(101) surface of α-cristobalite SiO2 with 4.9 Q³ silanols/nm², band of the O-H stretch of hydrogen-bonded OH bonded to Hf and Si (one mode per cell) at the reacting site after the step O-HfI3* + H → O-HfI2* + HI (earlier: HfI4 binds at O-H and loses I as HI), 1.6 nm² surface cell
functional: rev-vdW-DF2
remark: not checked against measurements; the product may have lower forms
IR band intensity per simulation cell (electric field along the surface normal): 1.8 km/mol